Calculations on Br replacing N (BrN) in α-Si3N4 (substitutional on Wyckoff letter c (multiplicity 6), silicon coordination number 3, mean neighbour distance 1.73 Å) with r2SCAN meta-GGA yield a distance from the Br atom to its nearest neighbour, Si (charge -2) of 2.44 Å, a displacement of the Br atom from the lattice site (charge -2) of 2.51 Å, a distance from the Br atom to its nearest neighbour, Si (charge -3) of 2.53 Å and a displacement of the Br atom from the lattice site (charge -3) of 2.35 Å. With r2SCAN meta-GGA, we obtain for Br on O's site in ZrSiO4 in I41/amd a distance from the Br atom to its nearest neighbour, Si (charge +1) of 2.17 Å, a displacement of the Br atom from the lattice site (charge +1) of 0.44 Å, a distance from the Br atom to its nearest neighbour, Zr (charge -1) of 2.48 Å and a displacement of the Br atom from the lattice site (charge -1) of 0.33 Å. Calculations on a Br substitutional (BrSi) in Si-I with DD-RSH-CAM yield a distance from the Br atom to its nearest neighbour, Si (charge 0) of 2.56 Å and a displacement of the Br atom from the lattice site (charge 0) of 0.50 Å.